Computed values

vdW-DF3-opt1 predicts that copper at the silver position (CuAg) in tetragonal AgPd2Sc (space group P4/mmm) (1 of 8 replaced) has a near-Fermi-level density of states (DOS, window half-width ≈ 0.4 eV) of 0.556 states/eV per atom. r²SCAN gives a neutral C interstitial in Mn2PtNi9 (space group Cmmm) (24-atom cell) a near-Fermi-level density of states (DOS, window half-width ≈ 0.4 eV) of 0.858 states/eV per atom, a degree of spin polarisation around EF of -45.90 %, a cell spin magnetic moment of 25.57 μB and a largest on-site spin moment of 3.710 μB. SOGGA gives a neutral Cu vacancy (next to 10 Cu and 2 Rh) in RhCu7 (space group Fm-3m) (32-atom cell) a near-Fermi-level density of states (DOS, window half-width ≈ 0.4 eV) of 0.521 states/eV per atom. PBEsol predicts that a neutral interstitial oxygen atom (O_{i}) in hexagonal In2PtY6 (space group P-62m) (27-atom host supercell) has a near-Fermi-level density of states (DOS, window half-width ≈ 0.4 eV) of 1.171 states/eV per atom. r²SCAN gives orthorhombic Sc3S4 (space group Cmmm) a near-Fermi-level density of states (DOS, window half-width ≈ 0.4 eV) of 0.278 states/eV per atom. HSE06 predicts that iodine at the selenium position (ISe) in tetragonal SnCu2MgSe4 (space group P-42m) (1 of 16 replaced) (remark: doubtful: the average over energy may be far from the value at the Fermi level itself, and can even change the other way) has a near-Fermi-level density of states (DOS, window half-width ≈ 0.4 eV) of 0.085 states/eV per atom. PBEsol gives tetragonal CrNbC2 (space group P4/mmm) a near-Fermi-level density of states (DOS, window half-width ≈ 0.4 eV) of 0.620 states/eV per atom, a degree of spin polarisation around EF of 37.18 % and a largest on-site spin moment of 1.784 μB. HISS predicts that a neutral interstitial helium atom (He_{i}) in cubic SnInAu (space group F-43m) (24-atom host supercell) (remark: doubtful) has a near-Fermi-level density of states (DOS, window half-width ≈ 0.4 eV) of 0.237 states/eV per atom. r²SCAN+rVV10 predicts that gallium at the aluminum position (GaAl) in tetragonal AlMn2Cr (space group P4/mmm) (with 25% gallium) (remark: doubtful) has a near-Fermi-level density of states (DOS, window half-width ≈ 0.4 eV) of 0.655 states/eV per atom, a degree of spin polarisation around EF of -35.52 %, a cell spin magnetic moment of 16.55 μB and a largest on-site spin moment of 3.676 μB. HSE06 predicts that monoclinic Al3Cu2Co2 (space group Cm) has a near-Fermi-level density of states (DOS, window half-width ≈ 0.4 eV) of 0.191 states/eV per atom, a degree of spin polarisation around EF of -2.29 % and a largest on-site spin moment of 1.818 μB. PBEsol gives monoclinic Al3Ga2Zr (space group C2/c) a near-Fermi-level density of states (DOS, window half-width ≈ 0.4 eV) of 0.352 states/eV per atom. PBEsol gives a neutral germanium vacancy (VGe) in tetragonal CuMn2Ge (space group P4/mmm) (32-atom host supercell) a near-Fermi-level density of states (DOS, window half-width ≈ 0.4 eV) of 0.774 states/eV per atom, a degree of spin polarisation around EF of -13.29 % and a largest on-site spin moment of 2.717 μB. r²SCAN+SOC gives orthorhombic Ir14AgTa12 (space group Fmm2) a near-Fermi-level density of states (DOS, window half-width ≈ 0.4 eV) of 0.635 states/eV per atom. PBEsol+SOC gives copper at the ruthenium position (CuRu) (site 2 of 5) in trigonal Ni3Ru5 (space group P3m1) (with 20% copper) a near-Fermi-level density of states (DOS, window half-width ≈ 0.4 eV) of 1.272 states/eV per atom, a cell spin magnetic moment of 0.755 μB, a largest on-site spin moment of 0.398 μB and a maximum absolute local orbital moment of 0.044 μB. HSE06 predicts that mercury at the aluminum position (HgAl) (next to 6 Ni) in trigonal AlCuNiZr (space group P-3m1) (1 of 8 replaced) has a near-Fermi-level density of states (DOS, window half-width ≈ 0.4 eV) of 0.435 states/eV per atom. PBEsol predicts that EuMg2Si2 (space group Fmmm) has a near-Fermi-level density of states (DOS, window half-width ≈ 0.4 eV) of 1.248 states/eV per atom, a degree of spin polarisation around EF of 70.23 % and a largest on-site spin moment of 6.542 μB.